Calculations on tetragonal CuLi$_{2}$PS$_{4}$ [I$\bar{4}$] with LDA yield an incompressibility of 53 GPa.
With rVV10, we obtain for 3R-MoS2 [R3m] (+2.4% shear strain between [1-100] and [0001]) a wavenumber of the lowest-lying optical phonon at the Brillouin zone centre (negative if imaginary) of 268.5 cm⁻¹.